polar Pca2₁ phase of HfO2 with 3.12 cat.% Ba and compensating vacancies on 1.56% of O sites, clamped to the polar phase's (111) plane at +3% biaxial strain, in its own lowest orientation, one quasi-random Hf31BaO63 cell by r²SCAN+rVV10 -> average Bader charge per Ba atom 1.54 e, average Bader charge per Hf atom 2.73 e, average Bader charge per O atom -1.37 e